Compound; Symmetry; System; Functional; Remark; Specific surface energy [J/m2]
ScPd7Ge2; I4/mmm; (100) surface, 8.0 Å film; r²SCAN; -; 1.49
(110) SnGe2Se2Te surface; Cmc21; 11.4 Å film; PET-MAD-S 1.6 (machine-learned potential); -; 0.08
Sr2RhZn; R3m; (11-20) surface, 6.5 Å film; GGA-PBEsol; -; 0.75
(11-20) WMoGe2 surface; P-6m2; 6.3 Å film; PET-OMAD-S (machine-learned potential); -; 2.40
(100) PdAu4Ag3 surface; I4/mmm; 8.1 Å film; vdW-DF-cx; doubtful: it includes the strain energy of another functional's geometry; 1.50
(110) Mn3Fe4 surface; C2/m; 7.6 Å film; HSE06; doubtful: it includes the strain energy of another functional's geometry; 2.16
(001) Hf2Sb surface; I4/mmm; 9.4 Å film; GGA-PBEsol; -; 2.49
(100) Mg2AgGaSe4 surface; I-42m; 11.9 Å film; r²SCAN; -; 0.75
WMo; Cmme; (010) surface, 6.7 Å film; MACE-MPA-0 (machine-learned potential); -; 3.05
(001) Y2Al3Si2 surface; C2/m; 6.4 Å film; GGA-PBEsol; -; 1.38
(0001) Pt8Ag surface; P-31m; 6.8 Å film; HSE06; doubtful: it includes the strain energy of another functional's geometry; 1.63
(001) NaCrF6 surface; Fm-3m; 8.1 Å film; LDA; doubtful: it includes the strain energy of another functional's geometry; 0.13
CdSiPAs; Cc; (010) surface, 4.1 Å film; HSE06; -; 0.55
AgAlS2; Pna21; (010) surface, 15.7 Å film; r²SCAN; -; 0.53
Fe5Al4Si; P4/mmm; (101) surface, 11.0 Å film; rMS-RPBEl; doubtful: it includes the strain energy of another functional's geometry; 2.24
CrIr2Zn; P4/mmm; (110) surface, 7.7 Å film; HSE06; doubtful: it includes the strain energy of another functional's geometry; 2.57
ScHfP2; I41/amd; (110) surface, 3.7 Å film; LDA; doubtful: it includes the strain energy of another functional's geometry; 1.77
YNiGe3; Cmmm; (100) surface, 8.1 Å film; HISS; doubtful: it includes the strain energy of another functional's geometry; 1.29
(100) CoPTe surface; Pca21; 8.7 Å film; mBEEF; doubtful: it includes the strain energy of another functional's geometry; 0.80
SrAu3Sn2; C2/m; (110) surface, 9.2 Å film; HISS; doubtful: it includes the strain energy of another functional's geometry; 0.66
(110) inverse Heusler Fe2CoSi surface; F-43m; 3.9 Å film; r²SCAN; -; 2.24
(101) Ti4FeRh surface; P4/mmm; 5.7 Å film; BEEF-vdW; doubtful: it includes the strain energy of another functional's geometry; 2.32
(110) SrAuBi surface; F-43m; 5.0 Å film; BEEF-vdW; doubtful: it includes the strain energy of another functional's geometry; 0.52
(110) MgNbRuAl surface; F-43m; 4.4 Å film; WC; doubtful: it includes the strain energy of another functional's geometry; 1.92